First-principles data

Ca2In2Bi3 (C2/m) was studied in r2SCAN+rVV10, where its interband ε2 (0.5 eV) equals 5.2, its interband ε2 (0.75 eV) equals 6.4, its interband ε2 (1 eV) equals 8.3, its interband ε2 (1.25 eV) equals 10, its interband ε2 (1.5 eV) equals 13 and its interband ε2 (2 eV) equals 22.